{"formula": "InP", "sg": "F-43m", "case": "substitutional Ni on the In site at the P-core undissociated 60° dislocation, Burgers vector 1/2⟨110⟩, line along ⟨110⟩, glide plane (111), core structure: glide set, with a 5/7 ring and a single period, one defect per 16.7 Å of line", "xc": "r²SCAN", "remark": "this method missed its lab check in Si; includes the potential of a charged line, which depends on the cell", "binding energy to the dislocation (positive = attractive) at a Fermi level 0.53 eV above the VBM [eV]": 1.04, "binding energy to the dislocation (positive = attractive) at a Fermi level 0.89 eV above the VBM [eV]": 0.37}
{"formula": "antipolar orthorhombic Pbca HfO2 with cation fractions of 6.25% scandium and 6.25% phosphorus", "case": "no applied stress, one SQS realization with cell contents Hf28Sc2P2O64", "xc": "r²SCAN", "remark": "not checked against measurements", "pseudocubic short-axis length [Å]": 5.032, "intermediate pseudocubic lattice parameter [Å]": 5.078, "long-axis lattice parameter of the pseudocubic cell [Å]": 5.206}
{"formula": "Ga(OH)2(H2O)-NHGa(OH)2(H2O) + H2O2(aq) Ga-N bond-cleavage step without O-O scission, on a cluster model of GaN", "case": "3 additional explicit waters, etchant concentration 1 mol/L, via initial coordination of the entering group to the metal", "xc": "PBE0-D3(BJ)/SMD//B3LYP-D4", "remark": "this method missed its lab check; includes the metal's uptake of water; the metal may hold too few waters; forms with a further bridge, which can be much lower, were left out", "ΔGRC relative to isolated reactants (T = 25 °C) [kJ mol⁻¹]": -13.2, "Gibbs free energy change from the separated reactants to the bond-intact intermediate bearing a new non-water ligand on the metal center at 25 °C [kJ mol⁻¹]": -4.8, "ΔG of the product complex vs. separated reactants (25 °C) [kJ mol⁻¹]": -11.0}
{"formula": "amorphous gallium-zinc oxide (5:1 Ga:Zn)", "case": "O atom (bonded to 3 Ga; 2.76 Å from the defect) at interstitial H (charge -1; as H on metal; nearest metals Zn at 1.6 Å, Ga at 1.8 Å, Ga at 2.7 Å, Ga at 2.8 Å and Ga at 2.8 Å)", "xc": "LAK on r²SCAN geometries", "remark": "such values missed their lab check; a learned potential made the glass; usually not the lowest form at this charge", "¹⁷O quadrupolar coupling constant C_Q [MHz]": 5.68}
{"formula": "monoclinic HfO2", "sg": "P21/c", "case": "In on Hf's site next to Nb on Hf's site, charge -1, spin 1/2, about C1 symmetry, nucleus: O with 1 Nb at 1.94 Å, 1 Hf at 2.10 Å and 1 In at 2.13 Å, 1.94 Å from the atom with the most spin", "xc": "r²SCAN on HSE06 geometries", "Voronoi spin population of the atom [electrons]": 0.025}
{"formula": "rhombohedral YOF", "sg": "R-3m", "case": "Rh on Y's site", "xc": "HSE06", "remark": "the carriers may be the host's own; a charge may not be stable", "minimum stable charge q_min [e]": -4}
{"formula": "the reaction Hf(CH3)2* → Hf(CH3)* + CH3* on Hf/N-terminated HfN(100)", "xc": "rev-vdW-DF2", "stretched Hf-C bond length in the TS geometry (bond breaking) [Å]": 3.83, "magnitude of the imaginary frequency at the transition state in the rigid-slab approximation [1/cm]": 201, "net charge on the adsorbate at the saddle point (Bader partitioning) [e]": -0.57, "ZPE correction to the forward barrier [eV]": -0.01}
{"formula": "clean W(110)", "case": "Cl atom (bonded to Al) of intact adsorbed AlCl3, adsorbed at a surface density of 0.88 × 10¹⁴ per cm²", "xc": "RPBE ΔSCF on r²SCAN+rVV10 geometries", "remark": "not checked against measurements; at best metastable, as a reacted form is lower; a charge-transfer final state, so the main line may lie higher", "Cl 2p3/2 binding energy shift relative to Cl bonded to Al in gas-phase AlCl3 (work function of the adsorbate-free surface added) [eV]": -3.07}
{"formula": "gaseous Se(OMe)", "case": "name: methoxoselenium", "xc": "G0W0@ωB97X-D3(BJ)//ωB97X-D3(BJ)", "remark": "not checked against measurements", "electron binding energy of occupied level 1, numbered downward from the highest with degenerate levels taken together [eV]": 8.9, "electron binding energy of occupied level 2, numbered downward from the highest with degenerate levels taken together [eV]": 9.3, "electron binding energy of occupied level 3, numbered downward from the highest with degenerate levels taken together [eV]": 9.6, "electron binding energy of occupied level 4, numbered downward from the highest with degenerate levels taken together [eV]": 11.7, "electron binding energy of occupied level 5, numbered downward from the highest with degenerate levels taken together [eV]": 12.7, "electron binding energy of occupied level 6, numbered downward from the highest with degenerate levels taken together [eV]": 12.7}
{"formula": "a Si dangling bond (backed by three O) with P in place of the Si near the interface of SiO2 on Si0.75Ge0.25(001) strained to Si", "case": "3.6 Å into the amorphous SiO2 from interface 2", "xc": "r²SCAN", "remark": "one site in one model; not checked against measurements", "passivation reaction energy (negative if exothermic) exchanging atoms with black P and Si (Fermi level at mid-gap of Si0.75Ge0.25) [eV]": 1.07}
{"formula": "clean Co(0001)", "case": "C atom (in C3H9Si; bonded to 3 H and Si; one of 3 alike) of the adsorbed product of the step SiHMe3 → SiMe3* + H*, adsorbed at a surface density of 1.19 × 10¹⁴ per cm²", "xc": "RPBE ΔSCF on r²SCAN+rVV10 geometries", "remark": "its lab check passed, but had no case like this; the product may have lower forms", "C 1s core-level binding energy (CLBE, Fermi-level reference, aligned to one measured peak) [eV]": 283.46}
{"formula": "(2×1)-reconstructed Si(100) surface with each dimer atom capped by one Cl", "case": "surface Si atom (bonded to Cl and 2 Si, and to B of the adsorbate; 1.9 Å below the adsorbate-free surface's top heavy atom) beside reacted BH3 (inserted into a surface Si-Si bond), adsorbed at a surface density of 0.85 × 10¹⁴ per cm²", "xc": "r²SCAN ΔSCF on r²SCAN+rVV10 geometries", "remark": "its lab check passed, but had no case like this; other products may be lower", "Si 2p3/2 core-level binding energy (CLBE, from the surface's pre-adsorption vacuum level, aligned to one measured peak) [eV]": 105.49, "Si 2p3/2 binding energy shift relative to the substrate peak [eV]": 0.57, "initial-state contribution to the Si 2p3/2 core-level shift relative to the substrate peak [eV]": 0.17, "ΔBE_final(Si 2p3/2) vs. substrate peak [eV]": 0.40}